DFT results

Calculations on the aqueous cleavage of the Si-O bond of Si(OSiH3)(OH)2-OSiH3 (a cluster model of SiO2) by HF2⁻ (2 further explicit waters, etchant at 1 mol/L, associative path) with PBE0-D3(BJ)/SMD//B3LYP-D4 (remark: this method missed its lab check; in ωB97M-V/SMD it lies below a neighboring minimum, so is no barrier from that side) yield a ΔG‡(TS2, H transfer) measured from the separated reactants at 25 °C of 37.0 kJ/mol.

Calculations on the aqueous cleavage of the Al-P bond of Al(OH)2(H2O)-PH2 (a cluster model of AlP) by acid hydrolysis with H3O⁺ (3 further explicit waters, etchant at 1 mol/L, hydrolysis) with PBE0-D3(BJ)/SMD//B3LYP-D4 (remark: this method missed its lab check; in ωB97M-V/SMD it lies below a neighboring minimum, so is no barrier from that side; includes the metal's uptake of water; the metal may hold too few waters) yield a ΔG‡(TS2) with respect to the separated reactants for Al–P bond scission at 25 °C of -60.0 kJ/mol.

Calculations on bond-breaking attack by aqueous HF, with H3O⁺ present, on the Ti–O bond of the Ti-silicate model cluster Ti(OH)3–OSi(OH)3 (3 extra explicit H2O, [preassociated etchant] = 1 M, via initial coordination of the entering group to the metal) with ωB97M-V/SMD//B3LYP-D4 (remark: this method missed its lab check; a structure keeps a stray imaginary mode; includes the metal's uptake of water; the metal may hold too few waters; forms with a further bridge, which can be much lower, were left out) yield a ΔG‡(TS2, H transfer) measured from the separated reactants at 25 °C of -42.6 kJ/mol.

Calculations on the aqueous cleavage of the Si-H bond of Si(SiH3)3-H (a cluster model of silicon) by F⁻ (no further explicit waters, etchant at 1 mol/L, associative path) with LC-ωPBE-D3(BJ)/SMD//B3LYP-D4 (remark: this method missed its lab check; no saddle was found, so a constrained structure stands in for it; in ωB97M-V/SMD it lies below a neighboring minimum, so is no barrier from that side; with so few waters the separated reactants lie too high, so the etchant seems too reactive) yield a ΔG‡(TS2) with respect to the separated reactants for Si–H bond scission at 25 °C of 81.1 kJ/mol.

With ωB97M-V/C-PCM//B3LYP-D4, we obtain for aqueous Si-O bond cleavage of SiF3-OAl(OH)3⁻ (Al silicate cluster model) by H3PO4 (associative attack at 1 molar etchant, with 3 more water molecules included explicitly) (remark: this method missed its lab check; in ωB97M-V/SMD it lies below a neighboring minimum, so is no barrier from that side; includes the metal's uptake of water; the metal may hold too few waters; forms with a further bridge, which can be much lower, were left out) a ΔG‡(TS2, H transfer) measured from the separated reactants at 25 °C of 3.0 kJ/mol.

Calculations on the aqueous cleavage of the In-O bond of In(OH)2(H2O)-OZn(OH)(H2O)2 (a cluster model of an oxide of In, Ga, Zn or Sn, such as IGZO or ITO) by H2O2 (keeping its O-O bond) (pathway with the entering group first bound to the metal, at 1 M etchant with 3 more explicit waters) with LC-ωPBE-D3(BJ)/SMD//B3LYP-D4 (remark: this method missed its lab check; in ωB97M-V/SMD it lies below a neighboring minimum, so is no barrier from that side; includes the metal's uptake of water; the metal may hold too few waters; forms with a further bridge, which can be much lower, were left out) yield a ΔG‡(TS2, H transfer) measured from the separated reactants at 25 °C of -0.6 kJ/mol.

With r2SCAN-D4/SMD//B3LYP-D4, we obtain for the aqueous reaction of HF with the hydrogen-terminated Si10 cage that cleaves the SiH2-Si bond at an edge site representing the (100) surface (associative attack at 1 molar etchant, with 3 more water molecules included explicitly) (remark: this method missed its lab check; no saddle was found, so a constrained structure stands in for it) a free energy of the second transition state (Si–Si bond breaking) with respect to the isolated reactants at 25 °C of 97.6 kJ/mol.

With PBE0-D3(BJ)/SMD//B3LYP-D4, we obtain for Sc–N bond cleavage in ScCl2(H2O)-NHSc(OH)2(H2O) (a cluster model of ScN) by HF together with H3O⁺ in aqueous solution (3 extra explicit H2O, [preassociated etchant] = 1 M, via initial coordination of the entering group to the metal) (remark: this method missed its lab check; no saddle was found, so a constrained structure stands in for it; a structure keeps a stray imaginary mode; includes the metal's uptake of water; the metal may hold too few waters; forms with a further bridge, which can be much lower, were left out) a ΔG‡(TS2) with respect to the separated reactants for Sc–N bond scission at 25 °C of -106.5 kJ/mol.